DFT results

rVV10 predicts that a neutral H_i center in monoclinic Hf4TaSe10 [C2/m] (30-atom cell, chemical potentials of the pure elements) has a defect formation energy of 0.66 eV.
r2SCAN gives Re3Fe3Ga2 [Pmmm] a lattice constant a of 3.174 Å, a lattice constant b of 4.103 Å, a lattice constant c of 8.308 Å, a density of 13.29 g/cm³, a mean distance to the nearest neighbour of 2.592 Å and a mean distance from Ga to its 14 nearest neighbours of 2.775 Å.
PBEsol predicts that tetragonal MnCo4 (100) [I4/m] (8.2 Å thick) has a net moment of 1.77 μB per atom.
r²SCAN+SOC gives rhombohedral Au3Cu (11-20) [R-3m] (8.5 Å thick) a density of states within about 0.2 eV of the Fermi level of 0.322 states/eV per atom.
PBEsol predicts that a Pb_Ti center (next to 10 Pd and 4 Ti) in tetragonal Ti3Pd5 [P4/mmm] (1 in every 12 substituted) has a substitution energy of 1.54 eV.
LDA (VWN) predicts that a neutral v_Ag center (site 3 of 4) in tetragonal Ag7Al [P4/mmm] (32-atom supercell) (remark: doubtful) has a density of states within about 0.4 eV of the Fermi level of 0.312 states/eV per atom.
r²SCAN+D3(BJ) predicts that the (100) surface of SrPt2GaGe [P4/nmm] (6.5 Å film) has a work function of 3.65 eV.
r2SCAN predicts that monoclinic Mg2PdAu8 (110) [C2/m] (3.9 Å thick) (remark: doubtful: the cells may differ in a second way, such as a distortion that only some of them made, so their differences needn't come from the stated change) has a mean distance to the nearest neighbour of 2.670 Å, a distance between the film's outermost nuclei of 2.606 Å and a shortest distance between two atoms of 2.649 Å.
HSE06 predicts that rhombohedral InGa3PSb3 [R3m] has a calculated widest gap near the Fermi level of 0.472 eV and a calculated gap between filled and empty levels of 0.472 eV.
LDA gives trigonal NiSiP2 (11-20) [P3m1] (5.2 Å thick) a work function of 5.15 eV.
AM05 predicts that a P_S center (site 1 of 2) in rhombohedral GaAlS3 [R32] (1 in every 24 substituted) (remark: doubtful: it includes the strain energy of another functional's geometry) has a substitution energy of 2.17 eV.
EAM (force field) gives monoclinic TaTi2Ni3Al18 [C2] a volume of 16.1 Å³ per atom.
r2SCAN predicts that monoclinic PdCuAg3Au3 [C2] has a volume of 16.4 Å³ per atom.
LDA predicts that a B_Sn center in 1T-tin diselenide [P-3m1] (1 in every 9 substituted) (remark: doubtful: it includes the strain energy of another functional's geometry) has a substitution energy of 2.12 eV.
r2SCAN gives Au substituting for Si in In2Si2O7 [Fd-3m] (1 in 8) a net spin moment of the cell of 1 μB and a largest spin moment on one atom of 0.373 μB.
r²SCAN+D3(BJ)+SOC gives orthorhombic La5YIn6 [Immm] (remark: doubtful: it includes the strain energy of another functional's geometry) an energy of formation of -0.65 eV per atom.
PBEsol predicts that a Mo_Ti center in H-phase Ti2AlC (1 in every 16 substituted) has a substitution energy of 0.57 eV.
RS-DDH predicts that tetragonal In2Ga2AlN5 [I-4m2] has a calculated widest gap near the Fermi level of 2.058 eV and a calculated gap between filled and empty levels of 2.058 eV.
HSE06 predicts that orthorhombic Ba3Al4 (100) [Immm] (11.4 Å thick) has a work function of 2.66 eV.
HSE06 predicts that trigonal Rb2PuCl6 (10-10) [P-3m1] (18.8 Å thick) has a calculated band gap of 2.72 eV.
MACE-MPA-0 (machine-learned potential) gives a neutral v_N center (site 2 of 2) in triclinic BaCuN [P-1] (36-atom cell, chemical potentials of the pure elements) a defect formation energy of 1.81 eV.
r²SCAN+D3(BJ) gives a neutral O_i center in trigonal SnPt3SSe7 [P3m1] (48-atom supercell) a largest shift of a host atom of 0.564 Å.
HSE06 predicts that Si substituting for N in Ba3ZnN2O [P4/mmm] (1 in 8) has a calculated widest gap near the Fermi level of 0.875 eV, a calculated gap between filled and empty levels of 0.000 eV, a net spin moment of the cell of 1 μB and a largest spin moment on one atom of 0.197 μB.
PBEsol predicts that a neutral v_Sb center (site 8 of 8) in rhombohedral InGa3Sb4 [R3m] (48-atom supercell) has a mean outward shift of the defect site's first shell of neighbours of -0.666 Å and a largest shift of a host atom of 1.288 Å.
HISS gives a slab cut parallel to the (110) plane of YSc2Cu (~8 Å thick, indexed on the ordered crystal's axes, outermost Sc replaced by Li) a calculated band gap of 0.00 eV.
PET-OMat-S (machine-learned potential) gives a neutral v_As center (next to 2 Al and 2 In) in orthorhombic In3AlAs2Sb2 [Pmm2] (32-atom cell, chemical potentials of the pure elements) a defect formation energy of 2.68 eV.
HSEsol predicts that the (100) surface of BaSrCdAs2 [Cmc21] (9.0 Å film) has a calculated band gap of 1.06 eV.
SevenNet-l3i5 (machine-learned potential) predicts that LiSc2BiO6 [R3] has a bulk modulus of 104 GPa.
r2SCAN predicts that monoclinic Y6AuAg5 (001) [P2/m] (15.2 Å thick) has a surface energy of 1.11 J/m².
r²SCAN+SOC gives a Lu_Sn center in hexagonal Ti2Sn [P63/mmc] (1 in every 12 substituted) a substitution energy of 2.28 eV.
r2SCAN gives cubic MgYPdAg (110) [F-43m] (12.0 Å thick) a density of states within about 0.2 eV of the Fermi level of 0.624 states/eV per atom.
HSE06+D3(BJ) gives an ultrathin sheet of monoclinic VPt2S3Se3 [Cm] (2-layer stack) (remark: doubtful: this k-mesh is coarse for a metal) an electron affinity of 4.70 eV.